| compound | space group | case | theory | result | expt. |
|---|---|---|---|---|---|
| RePtB$_2$ | R$\bar{3}$m, No. 166 | - | GGA-PBE | mass per unit volume 15.05 g/cm³; cohesive energy (E$_{coh}$) 6.62 eV/atom; Fermi-level density of states 0.41 per eV per atom | - |
| BaAl$_2$GeSi | P4/mmm, No. 123 | spin-paired calculation | r²SCAN | mass per unit volume 4.14 g/cm³; cohesive energy (E$_{coh}$) 3.97 eV/atom; Fermi-level density of states 0.20 per eV per atom | - |
| galena (lead(II) sulfide) | Fm$\bar{3}$m, No. 225 | - | r2SCAN+rVV10 | mass per unit volume 7.58 g/cm³; cohesive energy (E$_{coh}$) 3.76 eV/atom | density = 7.6 g/cm³ (cubic, 298 K), cohesive energy = 570 kJ/mol (heats of formation) |
| Ni$_5$Be$_3$ | P4/mmm, No. 123 | - | r²SCAN | mass per unit volume 7.32 g/cm³; energy relative to competing phases 21 meV per atom; cohesive energy (E$_{coh}$) 4.66 eV/atom; Fermi-level density of states 0.52 per eV per atom | - |
| GaAlV$_2$O$_8$ | C2, No. 5 | - | r²SCAN | mass per unit volume 2.36 g/cm³; cohesive energy (E$_{coh}$) 5.76 eV/atom | - |
| NiCrVO$_7$ | P1, No. 1 | - | r2SCAN+U | mass per unit volume 3.59 g/cm³; energy relative to competing phases 123 meV per atom | - |
| ScBeGe | P6$_3$/mmc, No. 194 | - | GGA-PBE | mass per unit volume 4.47 g/cm³; energy relative to competing phases -17 meV per atom; cohesive energy (E$_{coh}$) 4.45 eV/atom; Fermi-level density of states 0.47 per eV per atom | - |
| MgV$_2$O$_5$ | Cmcm, No. 63 | - | r²SCAN | mass per unit volume 3.40 g/cm³; energy relative to competing phases 32 meV per atom; cohesive energy (E$_{coh}$) 5.89 eV/atom | - |
| monoclinic Cu$_2$SiS$_3$ | Cc, No. 9 | - | r2SCAN+rVV10 | mass per unit volume 4.04 g/cm³; energy relative to competing phases 3 meV per atom; cohesive energy (E$_{coh}$) 4.27 eV/atom | density = 3.63 g/cm³ (low-temperature) |
| Ca2ScRuO6 | P2_1/c, No. 14 | - | r²SCAN | mass per unit volume 4.52 g/cm³; energy relative to competing phases -34 meV per atom; cohesive energy (E$_{coh}$) 5.92 eV/atom | - |
| cobalt dioxide | Ima2, No. 46 | - | r2SCAN+U | mass per unit volume 2.56 g/cm³; energy relative to competing phases 383 meV per atom | - |
| CdPdF$_4$ | P2$_1$/c, No. 14 | - | r²SCAN | mass per unit volume 6.16 g/cm³; energy relative to competing phases 21 meV per atom; cohesive energy (E$_{coh}$) 3.38 eV/atom | - |
| MgBePH | P3m1, No. 156 | - | r2SCAN+rVV10 | mass per unit volume 2.26 g/cm³; energy relative to competing phases 71 meV per atom; cohesive energy (E$_{coh}$) 3.30 eV/atom; Fermi-level density of states 0.01 per eV per atom | - |
| Ag8Ge | I4/mmm | - | r2SCAN+rVV10 | mass per unit volume 10.17 g/cm³; energy relative to competing phases 58 meV per atom; cohesive energy (E$_{coh}$) 3.21 eV/atom; Fermi-level density of states 0.26 per eV per atom | - |
| Ni$_3$PtSi$_2$ | P$\bar{6}$2m, No. 189 | spin-paired calculation | r²SCAN | mass per unit volume 10.12 g/cm³; cohesive energy (E$_{coh}$) 5.40 eV/atom; Fermi-level density of states 0.20 per eV per atom | - |
| TbLu$_3$C$_2$F$_2$ | R3m, No. 160 | - | r²SCAN | mass per unit volume 9.19 g/cm³; Fermi-level density of states 0.212 per eV per atom | - |
| FeCoRh$_2$ | Fm$\bar{3}$m, No. 225 | - | r²SCAN | mass per unit volume 10.09 g/cm³; cohesive energy (E$_{coh}$) 5.17 eV/atom; Fermi-level density of states 0.70 per eV per atom | - |
| NaBaAs | Pnma, No. 62 | - | r2SCAN+rVV10 | mass per unit volume 4.40 g/cm³; cohesive energy (E$_{coh}$) 3.22 eV/atom | - |
| RbKLiAlF$_6$ | F$\bar{4}$3m, No. 216 | - | r²SCAN | mass per unit volume 3.60 g/cm³; energy relative to competing phases 15 meV per atom; cohesive energy (E$_{coh}$) 4.67 eV/atom | - |
| cesium cobalt trichloride | P6$_3$/mmc, No. 194 | - | r2SCAN+rVV10 | mass per unit volume 3.78 g/cm³ | - |
| ZrCu2Zn | Fm-3m | - | r²SCAN | mass per unit volume 8.06 g/cm³; energy relative to competing phases -3 meV per atom; cohesive energy (E$_{coh}$) 3.99 eV/atom; Fermi-level density of states 0.31 per eV per atom | - |
| Mn(HF2)2 | Fddd | - | r2SCAN+U+rVV10 | mass per unit volume 3.45 g/cm³; energy relative to competing phases -13 meV per atom | - |
| Sr2SeS | Fd-3m | - | r2SCAN+rVV10 | mass per unit volume 4.13 g/cm³; energy relative to competing phases 6 meV per atom; cohesive energy (E$_{coh}$) 4.85 eV/atom | - |
| Pd$_2$TiIn | Fm$\bar{3}$m, No. 225 | - | r²SCAN | mass per unit volume 9.51 g/cm³; energy relative to competing phases -33 meV per atom; cohesive energy (E$_{coh}$) 4.44 eV/atom; Fermi-level density of states 0.84 per eV per atom | - |